DFT results

C substituting for O, with H added, near the a-HfO2/a-In3GaZn2O8 interface, 0.5 Å into the amorphous In3GaZn2O8 from interface 1 by HSE06 (remark: one site in one model; includes a wider rearrangement of the stack; the passivant doesn't stay bonded at the defect; not checked against measurements) → E_b(H) at constant q = +4 (vs. free H atom, E_b > 0 means bound) 2.18 eV, E_b(H) at constant q = +3 (vs. free H atom, E_b > 0 means bound) 3.32 eV